Computed values

With PBEsol, we obtain for hcp Pt ((0001) in-plane biaxial strain of +3%) a strain perpendicular to the (0001) plane of -3.554 %.

With PBEsol, we obtain for rhombohedral Co3NiSi4 (R3) ((0001) in-plane biaxial strain of -2%) a strain perpendicular to the (0001) plane of 1.642 %.

Calculations on Pd2Si (P-62m) (-3% biaxial strain in the (0001) plane) with LDA yield a strain perpendicular to the (0001) plane of 5.146 %.

Calculations on Ni7Al2Ge2 (P-6m2) (-1.5% biaxial strain in the (0001) plane) with PBEsol yield a strain perpendicular to the (0001) plane of 0.768 %.

Calculations on hexagonal WSiC2 (P63mc) ((0001) in-plane biaxial strain of +1.5%) with PBE yield a strain perpendicular to the (0001) plane of -0.818 %.

With PBE+D3(BJ), we obtain for SnSSe (P63mc) (+0.75% biaxial strain in the (0001) plane) a strain perpendicular to the (0001) plane of -0.595 %.

With PBE+D3(BJ), we obtain for rhombohedral InGaSeTe (R3m) ((0001) in-plane biaxial strain of -3%) a strain perpendicular to the (0001) plane of 2.286 %.

Calculations on trigonal Nb2Mo2SSe7 (P3m1) ((0001) in-plane biaxial strain of -0.5%) with PBE+D3(BJ) yield a strain perpendicular to the (0001) plane of 0.170 %.

Calculations on MgZnSe2 (P3m1) (-0.8% biaxial strain in the (0001) plane) with PBEsol yield a strain perpendicular to the (0001) plane of 0.606 %.

Calculations on Pb4GeSeTe4 (R3m) (-1.6% biaxial strain in the (0001) plane) with PBEsol yield a strain perpendicular to the (0001) plane of 1.694 %.

Calculations on 4H-SiC (P63mc) (+3% biaxial strain in the (0001) plane) with PBE yield a strain perpendicular to the (0001) plane of -0.525 %.

Calculations on rhombohedral MgZn5O6 (R3) ((0001) in-plane biaxial strain of -1%) with PBEsol yield a strain perpendicular to the (0001) plane of 1.016 %.

Calculations on rhombohedral GaBP2 (R3m) ((0001) in-plane biaxial strain of -4.5%) with r2SCAN yield a strain perpendicular to the (0001) plane of 1.595 %.

Calculations on rhombohedral InGa2Al2Sb5 (R3m) ((0001) in-plane biaxial strain of -2%) with PBE yield a strain perpendicular to the (0001) plane of 1.007 %.

Calculations on wurtzite CdSe (P63mc) ((0001) in-plane biaxial strain of +1.5%) with PBEsol yield a strain perpendicular to the (0001) plane of -1.363 %.

Calculations on rhombohedral GeSi11C2 (R3m) ((0001) in-plane biaxial strain of +1.2%) with PBEsol yield a strain perpendicular to the (0001) plane of -0.532 %.

Calculations on trigonal Co2NiSi6 (P-3m1) ((0001) in-plane biaxial strain of -0.5%) with PBEsol yield a strain perpendicular to the (0001) plane of 0.295 %.

Calculations on trigonal BaAlSiH (P3m1) ((0001) in-plane biaxial strain of +0.5%) with PBE yield a strain perpendicular to the (0001) plane of -0.364 %.

Calculations on In6AlAs4Sb3 (R3m) (-2% biaxial strain in the (0001) plane) with PBE yield a strain perpendicular to the (0001) plane of 1.162 %.

Calculations on trigonal Hf3Zr2S5Te5 (P3m1) ((0001) in-plane biaxial strain of +1.5%) with r²SCAN+D3(BJ) yield a strain perpendicular to the (0001) plane of -0.866 %.

With LDA, we obtain for MgS (P63mc) (-2.4% biaxial strain in the (0001) plane) a strain perpendicular to the (0001) plane of 2.248 %.

With PBEsol, we obtain for trigonal RuCoNiAl6 (P-3m1) ((0001) in-plane biaxial strain of +1%) a strain perpendicular to the (0001) plane of -1.016 %.

Calculations on trigonal Ga5AlN6 (P3m1) ((0001) in-plane biaxial strain of -1.5%) with PBEsol yield a strain perpendicular to the (0001) plane of 0.748 %.

With PBE, we obtain for Te-I ((0001) in-plane biaxial strain of +2%) a strain perpendicular to the (0001) plane of -1.210 %.

With PBEsol, we obtain for rhombohedral Ge4SnSiN8 (R3m) ((0001) in-plane biaxial strain of +1%) a strain perpendicular to the (0001) plane of -0.372 %.

Calculations on rhombohedral Ge3Si2 (R-3m) ((0001) in-plane biaxial strain of +1.2%) with PBEsol yield a strain perpendicular to the (0001) plane of -0.463 %.

Calculations on HfZrTiN3 (P3m1) (-1.5% biaxial strain in the (0001) plane) with PBE yield a strain perpendicular to the (0001) plane of 1.271 %.

Calculations on rhombohedral Al2NP (R3m) ((0001) in-plane biaxial strain of -2.4%) with PBEsol yield a strain perpendicular to the (0001) plane of 1.356 %.

Calculations on θ-TaN (P-6m2) ((0001) in-plane biaxial strain of +1.2%) with PBEsol yield a strain perpendicular to the (0001) plane of -0.430 %.

With rev-vdW-DF2, we obtain for rhombohedral GeS (R3m) ((0001) in-plane biaxial strain of -2%) a strain perpendicular to the (0001) plane of 2.801 %.

With PBEsol, we obtain for rhombohedral Cr2VWMn4 (R-3m) ((0001) in-plane biaxial strain of +0.75%) a strain perpendicular to the (0001) plane of -0.761 %.

With PBEsol, we obtain for trigonal K2TeO3 (P-3) ((0001) in-plane biaxial strain of -4.5%) a strain perpendicular to the (0001) plane of 3.246 %.